Computed values

rhombohedral YGaB2O6 [R-3, #148]
functional: TASK
effective mass of electrons: 1.24 mₑ

tetragonal LiNbIrAl [P4_2/mmc, #131]
functional: HISS
remark: doubtful: it includes the strain energy of another functional's geometry
energy relative to the ordered F-43m structure: 170.2 meV per atom

Mn3Ga [Pmm2]
functional: DFT-PBEsol
remark: doubtful
magnetic moment per atom: 0.3 Bohr magnetons per atom
lab value: Mn3Ga (D0_22, I4/mmm): saturation moment per atom = 0.1 μB

orthorhombic MgHg2Zn2Se5 [C222_1, #20]
functional: revPBE0
calculated E_g^dir: 1.819 eV

Mg2CdZn2Se5 [I-4m2]
functional: WC
formation energy per atom: -0.8 eV atom⁻¹

monoclinic In3AlGaPAs4 [C2, #5], -4.5% biaxial strain in the (100) plane
functional: DFT-HSE06
a-axis length: 6.138 Å
cell length b: 28.19 Å
cell parameter along the c axis: 5.600 Å
mass density: 5.290 g/cc
nearest-neighbor distance averaged over all atoms: 2.479 Å
smallest first-neighbour distance of indium: 2.521 Å

triclinic AgCuZnSnSe4 [P1, #1]
functional: vdW-DF3-opt1
remark: doubtful: it includes the strain energy of another functional's geometry
formation energy per atom: -0.3 eV atom⁻¹

triclinic C10H14FeN4O12 [P-1, #2], at 4 GPa
functional: r²SCAN+rVV10
distance from iron to the furthest atom in its first coordination sphere: 2.109 Å
relative change in volume ΔV/V_0: -10.92 %

rhombohedral ordered ZnS0.5Se0.5 [R3m, #160]
functional: DFT (LDA)
remark: doubtful: it includes the strain energy of another functional's geometry
ΔE (vs. Cm phase): -1.88 meV per atom

Mg2SnO4 [C2/m], -0.75% uniaxial strain along [100]
functional: DFT-r2SCAN
remark: doubtful
harmonic average of the effective mass of holes over crystal directions: 2.740 mₑ

monoclinic AgAu3Sn [C2/c, #15]
functional: DFT-PBEsol
bulk modulus K: 127 GPa

tetragonal calcium orthostannate [I4/mmm, #139]
functional: GW (G₀W₀@r²SCAN)
calculated E_g^dir: 5.540 eV
lab value: Ca2SnO4 (Pbam): band gap = 5.05 eV

monoclinic bismuth monosulfide [C2/m, #12]
functional: rVV10
volume per atom: 28 A^3/atom

Ba2Y2Si2O [I4/mmm]
functional: DFT-r2SCAN
volume per atom: 27 A^3/atom

monoclinic BaSnAs [P2_1/m, #11]
functional: DFT-HSE06
calculated energy band gap: 0.0 eV

NaCl-type neptunium arsenide
functional: DFT-HSE06
calculated energy band gap: 0.0 eV